Computed values

Cs2CdSeSO6 in #160 was studied in SevenNet-l3i5+D3(BJ) (machine-learned potential), where its Voigt–Reuss–Hill shear modulus equals 16.22 GPa, its polycrystalline Young's modulus (Hill) equals 42.33 GPa, its highest phonon frequency at q = 0 for the cell used in the calculation equals 877.2 cm⁻¹, its enthalpy of mixing ΔH_mix from the R-3m end members Cs2CdSe2O6 and Cs2CdS2O6 equals 4.320 meV atom⁻¹, its ν (Hill average) equals 0.305 and its polycrystalline longitudinal sound velocity equals 3.483 km/s.
the β-Ga2O3 (100) surface in #12 (slab thickness = 6.0 Å) was studied in DFT-PBEsol, where its surface energy equals 0.56 J m⁻².
In5As2Sb3 in #119 was studied in DFT-PBE, where its formation energy from the elements equals -0.15 eV per atom.
the Na3Cl2I (10-10) surface in #164 (slab thickness = 11.0 Å) was studied in DFT-PBE, where its mean distance to the closest neighbouring atom equals 2.741 Å, its geometric slab thickness excluding atomic radii equals 9.148 Å and its shortest interatomic distance equals 2.618 Å.
Sn4GeC3 in #215 was studied in DFT-PBE, where its density equals 6.269 g/cc, its mean distance to the closest neighbouring atom equals 2.300 Å, its cell parameter a equals 5.367 Å, its mean C–neighbor distance (4 nearest neighbors) equals 2.271 Å and its mean Ge–neighbor distance (4 nearest neighbors) equals 2.502 Å.
the InVC2 (10-10) surface in #186 (slab thickness = 11.8 Å) was studied in DFT-PBEsol, where its mean distance to the closest neighbouring atom equals 1.945 Å, its geometric slab thickness excluding atomic radii equals 10.41 Å and its shortest interatomic distance equals 1.808 Å.
Within HSE06+D3(BJ)-ATM, C substituting for N in wurtzite AlN in P63mc (under +2.4% of biaxial strain in the (0001) plane, 1 in 24) is found to have a theoretical largest energy gap near the Fermi level of 3.232 eV, a theoretical occupied-unoccupied gap of 1.680 eV, a net spin magnetization integrated over the cell of 1 μB and a highest spin moment of any atom of 0.381 μB. In experiments on undoped AlN (2H, P63mc), the band gap is 6.2 eV (direct).
the Mg2PBr (11-20) surface in #160 (slab thickness = 16.9 Å) was studied in PBE0@PBE, where its theoretical direct band gap equals 2.255 eV.
A neutral S vacancy (site 5 of 8) in Al4GeSiS10 in Pmn21 (32-atom cell, from the pure elements) was studied in PBE+D3 (remark: doubtful: it includes the strain energy of another functional's geometry), where its formation energy equals 3.13 eV.
Fe substituting for Mn in Heusler Co2MnGa in Fm-3m (1 in 8) was studied in DFT-PBEsol, where its near-Fermi-level density of states (DOS, window half-width ≈ 0.4 eV) equals 0.581 states/eV per atom, its electron spin polarization in an energy window around E_F equals 57.38 %, its net spin magnetization integrated over the cell equals 33.58 μB and its highest spin moment of any atom equals 2.646 μB.
A neutral missing Ga atom in GaAlP2 in #115 (32-atom cell, chemical potentials of the pure elements) was studied in DFT-r2SCAN (remark: doubtful: it includes the strain energy of another functional's geometry), where its formation energy equals 4.98 eV.
Within DFT-PBEsol, AgCuAl3 in #156 is found to have a near-Fermi-level density of states (DOS, window half-width ≈ 0.2 eV) of 0.302 states/eV per atom, a Voigt–Reuss–Hill shear modulus of 28.00 GPa, a polycrystalline Young's modulus (Hill) of 76.89 GPa, a single-crystal elastic constant C11 of 152.0 GPa, a single-crystal elastic constant C12 of 90.26 GPa and a single-crystal elastic constant C13 of 61.39 GPa.